Simulation summary

SnAs3 (space group Pmm2); HSE06; N(E) within ~0.2 eV of E_F 0.255 states/eV per atom
Al2LuSi2 (space group P-3m1), ε_biax = -1.6% in the (0001) plane; PET-OMat-S (machine-learned potential) (remark: without LO-TO splitting); top zone-centre optical mode 388 1/cm
Sc3YO6 (space group R-3); r2SCAN; volume per atom 12.7 Å³ per atom
Ba2O4Ta (space group I4/mmm), pressure: 4 GPa; r2SCAN+D3(BJ); N(E) within ~0.2 eV of E_F 0.286 states/eV per atom
BaInPdZn2 (space group I4mm); r2SCAN+SOC; ΔH_f -0.41 eV per atom
Al4PAs2Sb (space group R3m); PBEsol; elastic stiffness constant C13 36.86 GPa; elastic stiffness constant C33 136.3 GPa; elastic stiffness constant C44 32.18 GPa; isotropic Poisson ratio (VRH) 0.272; Vickers hardness (empirical model) 5.606 GPa; polycrystalline longitudinal elastic wave velocity v_l 5.747 km s⁻¹
BaCaSe4Sr2 (space group P2/m); r2SCAN+D3(BJ)-ATM; volume per atom 30.8 Å³ per atom
Ge2Pd3Pt3Si (space group Amm2); PBEsol; ΔH_f -0.58 eV per atom